Calculated properties

PET-OMat-S (machine-learned potential) gives a neutral indium-site vacancy (next to 1 Bi and 5 Te) in In4BiTe3 in I4/mmm (32-atom supercell, elemental reference states) a formation energy of 0.73 eV.

DFT-PBEsol predicts that the (11-20) surface of Ir2Co3Ag in P3m1 (5.3 Å film) has a surface energy of 2.56 J/m².

DFT (r2SCAN) predicts that a neutral Ti vacancy in TiMnAl2 in P4/mmm (32-atom cell) has a mean outward shift of the defect site's first shell of neighbours of -0.033 Å and a largest shift of a host atom of 0.069 Å.

PET-OMat-S (machine-learned potential) predicts that GaSiP in Cm has a volume of 20.7 Å³ per atom.

rMS-RPBEl gives a neutral interstitial boron atom in CaPd2Zn2 in I4/mmm (30-atom supercell, elemental reference states) (remark: doubtful: it includes the strain energy of another functional's geometry) a formation energy of 1.01 eV.

HISS+SOC predicts that Mg2STe in R3m has a calculated widest gap near the Fermi level of 2.397 eV and a calculated gap between filled and empty levels of 2.397 eV.

vdW-DF3-opt1 predicts that Ta13Mo3 in Amm2 has a density of states within about 0.4 eV of the Fermi level of 1.142 states/eV per atom.

hybrid DFT (HSE06) predicts that the (11-20) surface plane of KLi2As in R-3m (11.0 Å thin film) has a surface energy of 0.67 J/m².

DFT (r2SCAN) predicts that the (11-20) surface of Co4Pd in R-3m (6.3 Å film) has a work function of 4.50 eV.

DFT (r2SCAN) predicts that niobium trialuminide in Pm-3m has a volume of 15.6 Å³ per atom.

DFT (LDA) predicts that the (10-10) surface plane of MnAl6Si2 in P-62m (17.7 Å thin film) has a work function of 3.91 eV.

MACE-MPA-0 (machine-learned potential) predicts that ScPtSn in P6_3mc has a shear modulus (Hill average) of 29.41 GPa, a Young's modulus (Hill average) of 79.59 GPa, an elastic constant C11 of 158.0 GPa, an elastic constant C12 of 118.5 GPa, an elastic constant C13 of 63.87 GPa and an elastic constant C33 of 86.28 GPa.

hybrid DFT (HSE06) gives Br substituting for S (site 1 of 2) in Pb5S3Se2 in C2/m (1 in 9) a substitution energy of 0.21 eV.

MS-B86bl predicts that VAlFe2 in F222 (remark: doubtful) has a density of states within about 0.4 eV of the Fermi level of 0.620 states/eV per atom, a spin polarisation near the Fermi level of -32.88 % and a largest spin moment on one atom of 1.900 μB.

DFT (r2SCAN) predicts that copper-site hafnium in orthorhombic lanthanum copper oxide (1 in every 4 substituted) has a lattice constant a of 5.614 Å, a lattice constant b of 12.90 Å, a lattice constant c of 5.754 Å, a mean distance from the doped site to its 4 nearest neighbours of 2.045 Å and a change in volume per atom of 9.184 %.

HSE12s predicts that an ultrathin sheet of LaAuSTe in R-3m (1 ML) (remark: doubtful) has a calculated smallest direct gap of 0.541 eV.

hybrid DFT (HSE06) gives the (001) surface of EuMoO4 in I41/a (5.8 Å film) a largest spin moment on one atom of 6.777 μB.

DFT (LDA) gives iodine-site tellurium in Li3BrI2 in Imm2 (1 in every 18 substituted) a net spin moment of the cell of 1 μB and a largest spin moment on one atom of 0.320 μB.

SCAN predicts that the (010) surface plane of Bi4S5Se in C2/m (6.1 Å thin film) has a calculated band gap of 0.82 eV.

hybrid DFT (HSE06) gives tin-site germanium in Pd6SnBi2 in Cm (1 in every 4 substituted) a substitution energy of 0.77 eV.

DFT (LDA) gives Mg2YAu in F-43m a density of states within about 0.4 eV of the Fermi level of 0.531 states/eV per atom.

hybrid DFT (HSE06) gives the (110) surface plane of Ca3Ag2Zn in P4/mmm (7.7 Å thin film) (remark: doubtful: it includes the strain energy of another functional's geometry) a surface energy of 0.63 J/m².

PBEsol+DMFT gives TiVFeCo in F-43m a calculated band gap of 0.00 eV.

DFT-PBEsol predicts that the (11-20) surface plane of Mn2ZnO6 in P-31m (9.6 Å thin film) has a magnetic moment of 0.44 μB per atom.